DFT results

With r2SCAN on r2SCAN+rVV10 geometries, we obtain for a Cl atom (in Cl2HSi; bonded to Si; accepting an H bond from O; one of 2 alike) of reacted SiHCl3 (split into Cl2HSi (on O) and Cl (on La)) on hydroxylated hexagonal La2O3(0001), with 10.0 OH per nm² (coverage 0.83 per nm²) (remark: one of several forms of this termination; the surface is metastable, as it has a lower form; other products may be lower) a Bader charge of Cl (ground state) of -0.76 e and a range of the initial-state Cl 2p3/2 shifts over the like atoms (highest less lowest) of 0.09 eV.
With r2SCAN ΔSCF on r2SCAN+rVV10 geometries, we obtain for a Cl atom (in Cl3Ti; bonded to Ti, and to Zr of the surface; Cl-Ti 2.36 Å, Cl-surface Zr 2.72 Å) of the adsorbed product of the step O-H* + TiCl4 → O-TiCl3* + HCl on hydroxylated monoclinic ZrO2 (-111) facet with 4.5 μ-OH groups per nm² (0.75 nm⁻² coverage) (remark: not checked against measurements; the product may have lower forms) a core-level Cl 2p3/2 binding-energy shift (relative to Cl bonded to Ti in gaseous TiCl4) of -2.11 eV, an initial-state part of the Cl 2p3/2 shift (relative to Cl bonded to Ti in gaseous TiCl4) of -0.99 eV and a final-state (screening) part of the Cl 2p3/2 shift (relative to Cl bonded to Ti in gaseous TiCl4) of -1.12 eV.
Calculations on Rh(Me-amd)(CO)2 adsorbed on Rh(111) precovered with 23.5 B per nm² (1.57 nm² cell, Me-amd: N,N'-dimethylacetamidinate) with rev-vdW-DF2 (remark: the surface itself rearranges; an adsorbed state may be short-lived; the layer has a lower arrangement that the search missed; the search may have missed a lower arrangement of the layer) yield a longest Rh-N bond length within the adsorbate of 2.35 Å.
With HISS, we obtain for a defect pair of Si-site P and O at an interstitial site in β-N4Si3 in P6_3/m, hexagonal (spin-polarized, total moment 1 μB at charge state 0 and 0 μB at charge state -1) (remark: it has rearranged away from the named sites; from an extrapolated curve; such barriers missed their lab check, and real ones can be far lower) a classical capture barrier from the configuration-coordinate curves (hole capture at charge -1) of 0.42 eV.
Calculations on the CH3CH(CH3)OH* → CH3C(CH3)OH* + H* step on the (0001) facet of Ru precovered with 1.3 DMPD per nm² (1.59 nm² cell, dmpd: 2,4-dimethylpentadienyl) with r2SCAN+rVV10//rev-vdW-DF2 (remark: the same calculation in rev-vdW-DF2 missed its lab check on clean surfaces' barriers; the clean surface's cell may differ in width) yield an energy of the transition state less that on the clean surface, both relative to the gas of 0.18 eV.
With HSE06, we obtain for Ru at an interstitial site in triclinic ordered GeSe0.25S0.75 in P-1, triclinic (atomically ordered alloy, each species in equilibrium with its pure elemental phase) (remark: a lower state may be missing; a hybrid suits this metal reservoir poorly; not checked against measurements) a formation energy with Fermi level at valence band top (charge -2) of 2.85 eV.
Calculations on a-Ti72Al18C10 (melt-quench model, fixed atomic positions) with LDA + Kubo-Greenwood on PBEsol geometries (remark: the same calculation in r2SCAN missed its lab check on glasses; a learned potential made the glass) yield a residual resistivity of 177 μΩ cm.
With DD-PBE0 on HSE06 geometries, we obtain for a defect pair of Si-site Zr and the O self-interstitial in alpha-quartz O2Si (charge +1, spin 1/2, about C1 symmetry, nucleus: Si with 4 O at 1.59 to 1.71 Å, 2.52 Å from the atom with the most spin) a net spin on the atom (in its Voronoi cell) of 0.003 electrons.
With r2SCAN+rVV10, we obtain for the reaction Ta-N + NH3 → Ta-NH2 + H-N of one molecule with one Ta-N bond in a-Ta3N5 (one typical site with d(Ta–N) = 2.08 Å, CN(attacked Ta) = 6 N, CN(leaving N) = 4 Ta, ∠Ta–N–Ta = 99°, 103° and 110° to this bond) (remark: a learned potential made the glass; the molecule splits at another bond first; the attacked bond doesn't fully break; the search may have missed a lower form) a calculated gap of the cell at Γ (in the product) of 1.48 eV.
With r2SCAN, we obtain for La-site Ru in rhombohedral AlLaO3 a distance from the Ru atom to its nearest neighbour, O (charge -2) of 2.57 Å, a displacement of the Ru atom from the lattice site (charge -2) of 0.03 Å, a distance from the Ru atom to its nearest neighbour, O (charge -3) of 2.11 Å and a displacement of the Ru atom from the lattice site (charge -3) of 1.62 Å.
Calculations on Rh in place of one Ir atom in the top plane of the stepped Ir(211) surface with r2SCAN+rVV10 on rescaled rev-vdW-DF2 geometries (remark: the same calculation in rev-vdW-DF2 missed its lab check on pure metals) yield a substitution energy (Rh taken from solid Rh, Ir returned to solid Ir) of -0.35 eV and a segregation energy (from the like site 4.6 Å deep, negative if this site is favored) of -0.27 eV.
Calculations on gallium on the aluminum site near the Al2O3/Al0.25Ga0.75N(0001) interface (Al0.25Ga0.75N(0001)/a-Al2O3, Ga face, interface 1, 1.7 Å into a-Al2O3, site coordinated by 5 O) with HSE06 (remark: one site in one model; one charge is only metastable; the glass itself may hold the carrier; this method missed its lab check) yield a transition level above valence band of Al0.25Ga0.75N (0/-2) of 4.18 eV, a transition level below conduction band of Al0.25Ga0.75N (0/-2) of -0.46 eV, a transition level above valence band of amorphous Al2O3 (0/-2) of 4.54 eV and a transition level below conduction band of amorphous Al2O3 (0/-2) of 0.90 eV.
With RPBE on rescaled r2SCAN geometries, we obtain for a freestanding [100]-oriented nanowire, 1.02 nm in diameter, of tetragonal Al3Ti in I4/mmm, tetragonal (D022, Al15Ti5 per repeat unit (20 atoms), T = 300 K, conduction along the nanowire axis) (remark: not checked against measurements; functionals differ widely on its moments) a ballistic conductance of 3.35 G₀, a ballistic conductance per cross-sectional area of 0.310 ×10¹⁵ S/m², a ratio to the bulk's ballistic conductance per area of 0.577, a ratio to the bulk's conductivity (at the same constant relaxation time) of 0.303 and a share of the ballistic conductance in the majority spin channel of 44 %.
With RPBE//rev-vdW-DF2, we obtain for the reaction Ni(CH2CHCH2)(Cp)* → Ni(CH2CHCH2)* + (Cp)* on Ni/Si-terminated NiSi(111) precovered with 2.6 N(CH3)2 per nm² (periodic surface cell of 1.16 square nanometres) (remark: the layer rearranges into a higher form than its reference, and a lower one may exist; the barrier may be too high, as the path starts above the reactants' lowest state; the reactant is unbound in this method, so this means little) an activation barrier from the adsorbed reactant of 0.74 eV.
Calculations on Li on Ga's site next to S on O's site in β-Ga2O3 in C2/m (charge +2, at a 6-fold site of Ga and a 4-fold site of O, C1 but nearly Cs symmetry) with PBEsol at r2SCAN's lattice yield a mean distance from S to 2 O neighbours (for the defect's S) of 1.599 Å and a bond length Li-O (the shortest at the defect) of 1.776 Å.
Calculations on the nucleophilic cleavage by F⁻ of the Si–N bond in the Si(OH)3-NHSiH3 cluster model of Si3N4 in aqueous media (extra explicit waters: 4, etchant: 1 M, mechanism: associative) with ωB97M-V/SMD//B3LYP-D4 (remark: this method missed its lab check) yield an electronic energy of the third intermediate relative to the separated reactants (adduct) of -34.3 kJ/mol, an electronic energy of the fourth transition state relative to the separated reactants (Si-N breaks) of -30.9 kJ/mol and an electronic energy of the product complex relative to the separated reactants of -71.2 kJ/mol.
Calculations on an O atom (bonded to 2 In and 1 Zn; 3.89 Å from the defect) at two interstitial H from a split H2 (charge 0; as one H on metal and a hydroxyl; the metals nearest to either H are In at 1.9 Å, Zn at 2.4 Å, Zn at 2.4 Å, Zn at 2.5 Å and Zn at 2.5 Å) in a-In–Ga–Zn–O with cation ratio In:Ga:Zn = 2:1:2 with r2SCAN (remark: such values missed their lab check; a learned potential made the glass) yield a quadrupole coupling C_Q of ¹⁷O of -4.43 MHz and a field-gradient asymmetry η of 0.84.
Calculations on the reaction Ru(EtCp)2* → Ru(EtCp)* + (EtCp)* on Al-terminated RuAl(100) precovered with 2.5 CH3 per nm² (periodic surface cell of 1.61 square nanometres) with RPBE//rev-vdW-DF2 (remark: the saddle has no imaginary mode on a rigid slab; DFT didn't follow the whole path; the reactant is unbound in this method, so this means little) yield an activation barrier from the adsorbed reactant of 2.61 eV.
Calculations on Nb_2 cluster on the clean m-HfO2(-111) surface (lowest-energy geometry found, no chemical reaction with the support) with PBEsol (remark: the same calculation in r2SCAN+rVV10 missed its lab check; the program warned about an electronic state) yield a binding energy per atom against free atoms (positive if bound) of 4.73 eV.
With r2SCAN+rVV10, we obtain for a parallel bilayer of MgCl2 on GaS in AbbA AbC stacking (site letters run upward, cations lowercase and anions uppercase, layers constrained to equal in-plane lattice constants) (remark: not checked against measurements) an energy relative to AbbA BcA stacking of 51.15 meV per unit cell, an interlayer spacing between the facing atomic planes of 3.757 Å and an electrostatic potential step (vacuum above minus below) of 32.1 mV.
With r2SCAN+rVV10, we obtain for the reaction Zn(OiPr)* + F* + iPrOH(g) → Zn(OiPr)2* + HF(g) at a top Zn atom (originally bonded to 5 F) on ZnF2 (110) (in-plane supercell area: 1.65 nm2) (remark: not checked against measurements; a state may be metastable) a reaction energy of the ligand's uptake of 0.55 eV.
With r2SCAN, we obtain for interstitial H near the interface of SiO2 on GaN(1-100) (0.9 Å into the amorphous SiO2 from interface 2, bonded to 1 O at charge +1, bonded to 1 Si at charge -1, Fermi level at the VBM of GaN, against H2 molecules) (remark: one site in one model; not checked against measurements) a formation energy (charge +1) of -1.82 eV.
Calculations on the third transition state in the aqueous oxidation of the Si-Si bond of SiF3-SiF3 (a cluster model of silicon) by peracetic acid (3 further explicit waters, etchant at 1 mol/L, multistep oxidation; at this point: H transfer) with B3LYP-D4/C-PCM yield a Si-Si distance (bond to the leaving group) of 2.352 Å and a magnitude of the imaginary frequency of 123 cm-1.
Calculations on Ti(N(CH3)2)2Cl2 adsorbed on Si-terminated C54-TiSi2(111) precovered with 17.6 Ti per nm² (periodic surface cell of 1.36 square nanometres) with r2SCAN+rVV10//rev-vdW-DF2 (remark: the same calculation in rev-vdW-DF2 missed its lab check on clean surfaces; the program warned about an electronic state; an adsorbed state may be short-lived; it may split as it lands) yield an adsorption energy (negative if bound) of -4.81 eV and a change in adsorption energy from the clean surface (positive if weaker) of -2.96 eV.